* tetragonal NbRh4Pt4 [I4/mmm]: DFT (r2SCAN) shear modulus 130 GPa, Young's modulus 335 GPa, Poisson ratio 0.29, density 16.1 g/cm³, hydrostatic bulk modulus 270 GPa, universal anisotropy index 0.24
* TiF4 [P-1]: r2SCAN+rVV10 shear modulus 11.7 GPa, Young's modulus 29.3 GPa, Poisson ratio 0.25, density 3.21 g/cm³, hydrostatic bulk modulus 17.8 GPa, universal anisotropy index 2.9 [measured: TiF4 (Pnma): density 2.798 g/cm³ (293.7 K)]
* trigonal RbGaPH [P3m1]: DFT (r2SCAN) shear modulus 26.3 GPa, Young's modulus 64.7 GPa, Poisson ratio 0.23, density 3.64 g/cm³, hydrostatic bulk modulus 37.4 GPa, universal anisotropy index 1.7
* tetragonal Y2CoIr4Si3 [P-4m2]: DFT (r2SCAN) shear modulus 71.5 GPa, Young's modulus 191 GPa, Poisson ratio 0.33, density 10.9 g/cm³, hydrostatic bulk modulus 191 GPa, universal anisotropy index 0.09
* tetragonal MnPt5P [P4/mmm]: DFT (r2SCAN) shear modulus 77.8 GPa, Young's modulus 210 GPa, Poisson ratio 0.35, density 16.6 g/cm³, hydrostatic bulk modulus 227 GPa, universal anisotropy index 0.61
* orthorhombic Sr2Pd2Zn [Immm]: DFT (r2SCAN) shear modulus 24.5 GPa, Young's modulus 64.0 GPa, Poisson ratio 0.30, density 6.27 g/cm³, hydrostatic bulk modulus 54.0 GPa, universal anisotropy index 0.34
* tetragonal Y2Pt4CuAl3 [P-4m2]: DFT (r2SCAN) shear modulus 40.3 GPa, Young's modulus 110 GPa, Poisson ratio 0.37, density 10.2 g/cm³, hydrostatic bulk modulus 141 GPa, universal anisotropy index 0.80
* orthorhombic ZrCoGa2 [Cmcm]: DFT (r2SCAN) shear modulus 77.0 GPa, Young's modulus 197 GPa, Poisson ratio 0.28, density 7.92 g/cm³, hydrostatic bulk modulus 149 GPa, universal anisotropy index 0.81
* orthorhombic Li5NBr2 [Immm]: DFT (r2SCAN) shear modulus 17.9 GPa, Young's modulus 44.5 GPa, Poisson ratio 0.24, density 2.52 g/cm³, hydrostatic bulk modulus 27.8 GPa, universal anisotropy index 0.67
* Ca2Pd4SnGe3 [P-4m2]: DFT (r2SCAN) shear modulus 28.2 GPa, Young's modulus 77.0 GPa, Poisson ratio 0.37, density 7.15 g/cm³, hydrostatic bulk modulus 94.8 GPa, universal anisotropy index 0.35
* Fe3Sb(PO4)4 [Pm]: r2SCAN+U shear modulus 39.7 GPa, Young's modulus 92.6 GPa, Poisson ratio 0.17, density 3.84 g/cm³, hydrostatic bulk modulus 46.1 GPa, universal anisotropy index 0.21
* rhombohedral Au3AsS3 [R3c]: DFT (r2SCAN) shear modulus 11.3 GPa, Young's modulus 30.5 GPa, Poisson ratio 0.35, density 8.14 g/cm³, hydrostatic bulk modulus 35.0 GPa, universal anisotropy index 0.39
* C6H16Br4Cu2N2 [P21/c]: r2SCAN+rVV10 shear modulus 7.4 GPa, Young's modulus 20.0 GPa, Poisson ratio 0.34, density 2.88 g/cm³, hydrostatic bulk modulus 21.0 GPa, universal anisotropy index 4.1
* tetragonal CuIn3As2Se2 [P-4m2]: r2SCAN+rVV10 shear modulus 25.2 GPa, Young's modulus 66.5 GPa, Poisson ratio 0.32, density 5.68 g/cm³, hydrostatic bulk modulus 61.8 GPa, universal anisotropy index 0.85
* rhombohedral LaRuPd2Ga4 [R-3m]: DFT (r2SCAN) shear modulus 52.4 GPa, Young's modulus 136 GPa, Poisson ratio 0.30, density 8.55 g/cm³, hydrostatic bulk modulus 109 GPa, universal anisotropy index 1.1
* orthorhombic Ru3Rh5 [Pmm2]: DFT (r2SCAN) shear modulus 133 GPa, Young's modulus 348 GPa, Poisson ratio 0.31, density 12.4 g/cm³, hydrostatic bulk modulus 301 GPa, universal anisotropy index 0.34